First-principles data

monoclinic Hf$_{2}$S$_{6}$Ti (C2/m), under biaxial strain of +1% in the (001) plane / PBE+D3(BJ) / calculated band gap: 0.31 eV
Al5InAs6 (P31m) / DFT-r2SCAN / directional harmonic mean hole mass ⟨1/m$_{h}$*⟩⁻¹: 0.292 m_e